Computed values

Zn3Ti4Y2N3 (space group C2/c) / r2SCAN meta-GGA / Vzz at the Y nucleus: 5.35 ×10²¹ V/m² / EFG asymmetry (Y): 0.20
ZnNiY2Si2 (space group Pmm2) / r2SCAN meta-GGA / Vzz at the Ni nucleus: 2.08 ×10²¹ V/m² / EFG asymmetry (Ni): 0.13 / abs(CQ) for Ni: 8.13 MHz / highest Ni NQR frequency: 4.08 MHz / Vzz at the Zn nucleus: 2.98 ×10²¹ V/m² / EFG asymmetry (Zn): 0.32
RaAl4 (space group I4/mmm) / r2SCAN meta-GGA / Vzz at the Ra nucleus: 6.22 ×10²¹ V/m² / EFG asymmetry (Ra): 0.00
Ti2Mn3Ga (space group P63/mmc) / r2SCAN meta-GGA / Vzz at the Ti nucleus: 1.26 ×10²¹ V/m² / EFG asymmetry (Ti): 0.36 / abs(CQ) for Ti: 7.50 MHz / highest Ti NQR frequency: 1.59 MHz / Vzz at the Mn nucleus: 3.16 ×10²¹ V/m² / EFG asymmetry (Mn): 0.65